* Σ5 (310)[001] symmetric tilt GB in CsCl-type RuAl with Ta on Ru sites, solute coverage of 1.18 nm⁻²: r²SCAN nearest-neighbour Ta–Ru spacing (minimum) 2.49 Å, nearest-neighbour Ta–Al spacing (minimum) 2.63 Å, change in grain boundary normal expansion with respect to the clean boundary 0.06 Å